DFT results

TASK on r2SCAN geometries gives AlP (F-43m) with Se on 1.56% of the P sites (3.8×10²⁰ cm⁻³) (periodic array of neutral dopants, at the undoped r2SCAN lattice, no spin-orbit coupling) (remark: not checked against measurements) a free-electron-to-donor ratio n/N_D of 1. TASK on r2SCAN geometries gives MgZnO2 (Pmc2₁) containing 6.6×10²⁰ cm⁻³ Ga dopants on Zn sites (Ga occupancy of 3.12% of the Zn sites) (neutral dopants arranged periodically in an ordered alloy, fixed undoped r2SCAN cell, without spin-orbit interaction) (remark: not checked against measurements) a free-electron-to-donor ratio n/N_D of 1. TASK on r2SCAN geometries predicts that Zn2SnO4 (P4122) doped with Hf on 3.12% of the Zn sites (7.7×10²⁰ cm⁻³) (periodic supercell, dopant charge state q = 0, site next to 6 O, undoped r2SCAN cell parameters, SOC not included) (remark: not checked against measurements) has a free-electron-to-donor ratio n/N_D of 2. LAK on r2SCAN geometries predicts that Te-doped GaSb (F-43m, 5.5×10²⁰ cm⁻³, 3.12% of Sb sites substituted) (periodic dopant array, charge state q = 0, cell fixed to the undoped r2SCAN+rVV10 lattice, no SOC) (remark: not checked against measurements) has a free-electron-to-donor ratio n/N_D of 1. HSE06 on r2SCAN geometries gives F-43m ZnTe with [I_Te] = 1.1×10²¹ cm⁻³ (6.25% of Te sites) (periodic dopant array, charge state q = 0, cell fixed to the undoped r2SCAN+rVV10 lattice, no SOC) (remark: not checked against measurements) a free-electron-to-donor ratio n/N_D of 1 and a computed band gap E_g of the undoped host of 2.283 eV. r2SCAN predicts that anatase TiO2 (I41/amd) with Ta/(Ta+Ti) = 1.56% (4.6×10²⁰ cm⁻³) (regularly spaced neutral dopants, constrained to the pristine r2SCAN cell, no SO coupling) (remark: not checked against measurements) has a free-electron-to-donor ratio n/N_D of 1. TASK on r2SCAN geometries predicts that Si3Ge (space group P-4m2) in which As replaces 1.04% of the Si atoms (3.8×10²⁰ cm⁻³) (ordered alloy, periodic neutral dopants, site beside 2 Si and 2 Ge, undoped r2SCAN lattice, site symmetry mm2, no SOC) (remark: not checked against measurements; another form is close in energy, and other methods may prefer it) has a free-electron-to-donor ratio n/N_D of 1.